Computed values

Ca2Pt3AuGe4 in P-4m2; r2SCAN meta-GGA; Ge 4p orbital occupancy per atom 3.1; normalized first moment of the occupied Ge 4p projected density of states about EF -3.80 eV
Mn2ScSe3 in C2/m; r2SCAN meta-GGA; Mn 3d orbital occupancy per atom 5.4; normalized first moment of the occupied Mn 3d projected density of states about EF -3.98 eV; Sc 3d orbital occupancy per atom 1.9; normalized first moment of the occupied Sc 3d projected density of states about EF -3.43 eV; Se 4p orbital occupancy per atom 4.9; normalized first moment of the occupied Se 4p projected density of states about EF -4.66 eV